{"compound": "monoclinic AlRb3S3", "space_group": "C2/m, #12", "method": "the study of doping limits (r²SCAN, against HSE06's band edges)", "p-type Fermi level limit above Ev [eV]": -0.03, "n-type doping limit below the conduction band minimum [eV]": 0.17}
{"compound": "Th2AuGe3", "space_group": "Imm2", "method": "r²SCAN+rVV10", "crystallographic density Dx [g/cm³]": 10.78, "signed distance to the hull of all other phases (positive above) [meV atom⁻¹]": 47, "atomization energy per atom [eV per atom]": 5.52, "Fermi-level density of states [per eV per atom]": 0.36}
{"compound": "monoclinic SnZr2Ga4O12", "space_group": "C2/m, #12", "method": "r²SCAN", "formation energy per atom [eV per atom]": -2.53}
{"compound": "400 °C-annealed GaAs with an AlAs content of 6% and beryllium doping of 10^20 cm⁻³ (growth conditions: 900 °C, anion share 0.7, 10^−1 bar hydrogen)", "method": "VASP (PBEsol)", "acceptor ionization energy EA [eV]": 0.0224}